Calculated properties

[r²SCAN] orthorhombic Pt2Ti3Si3 (space group Cmcm), Nb on the Ti site (Nb_{Ti}) (15-fold site), 1 in 18: average DOS within approximately ±0.4 eV of the Fermi level = 0.536 states/eV per atom
[GGA-PBEsol] tetragonal Cu2AgPd3 (space group P4/mmm), neutral Ag-site vacancy (V_{Ag}), 24-atom cell (remark: doubtful): average DOS within approximately ±0.4 eV of the Fermi level = 1.197 states/eV per atom
[GGA-PBEsol] tetragonal AlAu3Mn2 (space group P4mm), neutral Au-site vacancy (V_{Au}) (next to 5 Au and 5 Mn), 24-atom cell: average DOS within approximately ±0.4 eV of the Fermi level = 0.561 states/eV per atom, electron spin polarization in an energy window around EF = -40.75 %, net μ_spin per cell = 32.15 Bohr magnetons, largest atomic spin magnetic moment = 4.006 Bohr magnetons
[optB88-vdW] trigonal PtTiTe4 (space group P-3m1): average DOS within approximately ±0.4 eV of the Fermi level = 0.523 states/eV per atom